magnesium aluminium oxide spinel (Fd-3m, no. 227), Au interstitial (Au_{i}), chemical potentials referenced to the elemental phases by HSE (remark: a lower state may be missing; not checked against measurements) -> formation energy with Fermi level in mid gap 7.74 eV, most stable charge with Fermi level in mid gap 1 e, formation energy with Fermi level at valence band top (charge +4) 0.67 eV, formation energy with Fermi level at valence band top (charge +3) 1.27 eV, formation energy with Fermi level at valence band top (charge +2) 2.53 eV, formation energy with Fermi level at valence band top (charge +1) 4.15 eV
Zn2SnO4 (P4122), W on Zn's site, on the 4a site with 6 O neighbours at a mean 2.13 Å, with the pure elements as reservoirs by r²SCAN with HSE06 band edges (remark: a lower state may be missing; an unsure finite-size correction; not checked against measurements) -> formation energy with Fermi level in mid gap -1.52 eV, most stable charge with Fermi level in mid gap 3 e
ordered Mg0.125Zn0.875Se (F-43m, no. 216), Co dopant on a Zn site (CoZn), ordered alloy, 4b site with 4 Se nearest neighbors at an average distance of 2.47 Å, chemical potentials set to those of the pure elements by r²SCAN with HSE06 band edges (remark: not checked against measurements) -> formation energy with Fermi level in mid gap 1.12 eV, most stable charge with Fermi level in mid gap 0.00 e
ordered In0.5Al0.5P (P-4m2, no. 115), Co interstitial (Co_{i}), chemical potentials referenced to the elemental phases by rev-vdW-DF2 with HSE06 band edges (remark: a lower state may be missing; not checked against measurements) -> formation energy with Fermi level in mid gap 1.99 eV, most stable charge with Fermi level in mid gap 0.00 e
BN (F-43m), Ir on B's site, with the pure elements as reservoirs by rev-vdW-DF2 with HSE06 band edges (remark: not converged with the cell's size; not checked against measurements) -> formation energy with Fermi level in mid gap 13.07 eV, most stable charge with Fermi level in mid gap 0.00 e
luzonite Ga0.75Al0.25As, Sr dopant on a Ga site (SrGa), ordered alloy, chemical potentials referenced to the elemental phases by r²SCAN with HSE06 band edges (remark: not converged with the cell's size; not checked against measurements) -> formation energy with Fermi level in mid gap 0.92 eV, most stable charge with Fermi level in mid gap -1 e
Bi3SbTe6 (R-3m, no. 166), Ar interstitial (Ar_{i}), ordered alloy, chemical potentials referenced to the elemental phases by rev-vdW-DF2 with HSE06 band edges (remark: a lower state may be missing; not converged with the cell's size; not checked against measurements) -> formation energy with Fermi level in mid gap 1.93 eV, most stable charge with Fermi level in mid gap 0.00 e
trigonal tellurium, Mn interstitial (Mn_{i}), chemical potentials referenced to the elemental phases by HSE (remark: an unsure finite-size correction; a lower state may be missing; a hybrid suits this metal reservoir poorly; not checked against measurements) -> formation energy with Fermi level in mid gap -0.35 eV, most stable charge with Fermi level in mid gap 2 e, formation energy with Fermi level at valence band top (charge +2) -0.96 eV, formation energy with Fermi level at valence band top (charge +1) -0.49 eV
ordered In0.25Al0.75P (P-43m, no. 215), N dopant on a P site (NP), ordered alloy, chemical potentials referenced to the elemental phases by r²SCAN with HSE06 band edges (remark: not checked against measurements) -> formation energy with Fermi level in mid gap 0.32 eV, most stable charge with Fermi level in mid gap 0.00 e
ordered Mg0.25Zn0.75Se (P-43m, no. 215), W dopant on a Zn site (WZn), ordered alloy, chemical potentials referenced to the elemental phases by HSE (remark: a hybrid suits this metal reservoir poorly; not checked against measurements) -> formation energy with Fermi level in mid gap 4.16 eV, most stable charge with Fermi level in mid gap 1 e, formation energy with Fermi level at valence band top (charge +2) 1.59 eV, formation energy with Fermi level at valence band top (charge +1) 2.84 eV, formation energy with Fermi level at valence band top (charge 0) 4.74 eV
zircon-type ZrSiO4, Nb dopant on a Zr site (NbZr), chemical potentials referenced to the elemental phases by HSE (remark: a hybrid suits this metal reservoir poorly; not checked against measurements) -> formation energy with Fermi level in mid gap 3.12 eV, most stable charge with Fermi level in mid gap 1 e, formation energy with Fermi level at valence band top (charge +1) -0.11 eV, formation energy with Fermi level at valence band top (charge 0) 3.65 eV
stibnite antimony(III) sulfide (Pnma, no. 62), Te dopant on a S site (TeS), at the 4c position, 3 × Sb at ⟨d⟩ = 2.63 Å, Δμ = 0 for every species exchanged, relative to its elemental phase by rev-vdW-DF2 with HSE06 band edges (remark: a lower state may be missing; not checked against measurements) -> formation energy with Fermi level in mid gap 0.56 eV, most stable charge with Fermi level in mid gap 0.00 e